DFT results

| crystal | space group | system | functional | remark | result |
|---|---|---|---|---|---|
| CaRhBi | Pnma | (100) surface | r2SCAN+rVV10 | - | E_vac − E_F 4.10 eV |
| BaZnIn | Pnma | spin-orbit: if heavy | isotropic Eliashberg theory in r2SCAN | - | superconducting T_c within the isotropic approximation to Eliashberg theory 3.2 K |
| (0 0 1)-oriented CuNpS2 surface | P21/c | - | DFT (r2SCAN) | - | γ_surf 0.68 J/m^2 |
| BaCd2O3 | Imm2 | - | evGW0 from r2SCAN | - | minimum vertical QP gap in eigenvalue-only self-consistent GW with fixed W (evGW0) 2.66 eV |
| MgTa2O6 | P42/mnm | - | r2SCANh | - | high-frequency dielectric constant 4.45; lowest Γ-point optical vibrational wavenumber 27 1/cm; top of the phonon spectrum at Γ with the LO–TO correction applied 906 1/cm |
| V5C2 | C2/c | (11-1) surface | DFT (r2SCAN) | - | E_vac − E_F 3.74 eV |
| CuPdSbS3 | P212121 | temperature: 600, carriers: holes, doping: 19 | AMSET, without screening, in r2SCAN with spin-orbit coupling | - | p-type carrier mobility at 600 K computed with AMSET 10 cm2/V·s; AMSET thermopower at 600 K for 10¹⁹ cm⁻³ hole doping 479 μV K⁻¹; maximum p-type power factor at 600 K from AMSET 14.6 μW/(cm K²) |
| (0 1 1)-oriented Sc7Ge2Te2 surface | Imm2 | - | DFT (r2SCAN) | - | γ_surf 0.88 J/m^2 |
| Mn2B3 | Cmcm | - | r2SCAN, from the optical spectrum | - | plasma frequency of the Drude term 2.85 eV |
| CdSbSe2Cl | Pnma | (001) surface | r2SCAN+rVV10 | - | γ_surf 0.33 J/m^2 |
| Mo5B6 | Cmmm | - | isotropic Eliashberg theory in r2SCAN | - | isotropic Eliashberg T_c (r2SCAN, SOC-corrected where applicable) 8.4 K |
| In8SbAs7 | F-43m | - | r2SCAN+rVV10 | - | theoretical density 5.62 g/cm3; signed distance to the hull of all other phases (positive above) 12 meV per atom; cohesive energy per atom 3.17 eV atom⁻¹; electronic DOS g(E_F) 0.00 per eV per atom |
| Cs2Mg3Te4 | Ibam | - | Boltzmann equation in the hybrid HSE06 | - | ratio of coherences' conductivity κ_C to total lattice thermal conductivity at 300 K (Boltzmann equation, HSE06) 20.28 %; lattice thermal conductivity anisotropy ratio κ_max/κ_min at 300 K (BTE, HSE06) 1.92; lattice thermal conductivity along the least conductive direction at 300 K (BTE, HSE06) 0.33 W/(m·K); avg. phonon linewidth/frequency (300 K, BTE, HSE06) 3.10 %; κ_l,avg (HSE06, T = 300 K) 0.50 W/(m·K) |
| MgGaH5 | Pnma | - | r2SCAN+rVV10 | - | bulk modulus B 19 GPa |
| Mg3MnTe4 | P-4m2 | - | Boltzmann equation in r2SCAN | - | r2SCAN BTE coherent share of κ_lat at 300 K 0.62 %; mean relative phonon linewidth at 300 K (BTE, r2SCAN) 0.90 % |
| La2InO | Cmcm | - | DFT (r2SCAN) | - | E_f -1.78 eV atom⁻¹ |
| V3Re | Fm-3m | - | DFT (r2SCAN) | the magnetic order is undecided | maximum local magnetic moment 0.19 Bohr magnetons; saturation magnetic polarisation J_s 0.04 T; abs((N_↑ − N_↓)/(N_↑ + N_↓)) at E_F 12 %; energy advantage of parallel spin alignment over the best alternative arrangement 1 meV per magnetic atom |
| CuMnGaS3 | Cm | - | Boltzmann equation in r2SCAN | without scattering by spins | ratio of maximum to minimum directional lattice thermal conductivity at 300 K from the Boltzmann transport equation with the r2SCAN functional 1.23; κ_lat along the lowest-conductivity axis (T = 300 K, BTE, r²SCAN) 6.93 W/(m·K); directionally averaged lattice contribution to the thermal conductivity at 300 K (DFT, r2SCAN) 7.67 W/(m·K) |
| Zr5Sb3As | P63/mcm | element: Sb | PBEsol, harmonic | - | DFT-PBEsol per-axis ⟨u²⟩^(1/2) of Sb at T = 298 K 0.0705 Å |
| Hg3BeS4 | I-42m | - | Boltzmann equation in the hybrid HSE06 | - | ratio of coherences' conductivity κ_C to total lattice thermal conductivity at 300 K (Boltzmann equation, HSE06) 14.65 %; lattice thermal conductivity anisotropy ratio κ_max/κ_min at 300 K (BTE, HSE06) 1.16; lattice thermal conductivity along the least conductive direction at 300 K (BTE, HSE06) 1.08 W/(m·K); avg. phonon linewidth/frequency (300 K, BTE, HSE06) 5.30 %; κ_l,avg (HSE06, T = 300 K) 1.2 W/(m·K) |
| (0001)-oriented La6TcO12 surface | R-3 | - | DFT (r2SCAN) | - | γ_surf 0.67 J/m^2 |
| Nb3Sb | Pm-3n | - | DFT (r2SCAN) | - | CIELAB a* − b* -3.6 |
| Ag2CdSiTeSe3 | Cm | - | hybrid DFT (HSE06) | - | calculated bandgap 1.18 eV |
| Nb4NiGe | P4/mcc | - | DFT (r2SCAN) | - | phonon-limited resistivity at 300 K along the most conductive direction (r2SCAN, with any spin-orbit correction) 73.55 μΩ·cm |
| Zr5Sb3S | P63/mcm | - | DFT (r2SCAN) | - | second-highest principal plasma energy divided by the highest 0.68; solar absorptance of a flat surface 43 %; visible light transmittance of a film 10 nm thick 29 %; Q_LSP (−ε′/ε″) at 633 nm 0.26; reflectance at 633 nm 58 %; polarization-dependent reflectance difference (633 nm) 14 points |
| tetragonal cupric chromite | I41/amd | double counting: fixed, kelvin: 600, wavelength: 200 | r2SCAN+DMFT at 600 K with no U on the anions and a fixed double counting | as a metal, which may be false | paramagnetic gap from the DMFT optics calculation 0.0 eV |
| Ba2MnTiO6 | Fm-3m | - | r2SCAN+U | - | modulus of elasticity in shear 119 GPa; Young's modulus E 291 GPa |
| SrNd2O4 | Fd-3m | - | hybrid DFT (HSE06) | 4f levels left out | calculated bandgap 5.01 eV |
| Gd3GaO | Pm-3m | - | DFT (r2SCAN) | - | theoretical density 8.61 g/cm3; signed distance to the hull of all other phases (positive above) 55 meV per atom; cohesive energy per atom 5.03 eV atom⁻¹; electronic DOS g(E_F) 0.41 per eV per atom |
| rock-salt HgS | Fm-3m | - | DFT (r2SCAN) | - | modulus of elasticity in shear 13 GPa; Young's modulus E 36 GPa |
| InGe2Te3 | Immm | (010) surface | r2SCAN+rVV10 | - | γ_surf 0.38 J/m^2 |
| Mg3Ti2O7 | Cmc21 | - | DFT (r2SCAN) | - | highest principal lattice thermal conductivity (LTC) at 300 K from an r2SCAN phonon BTE calculation 4.06 W/(m·K) |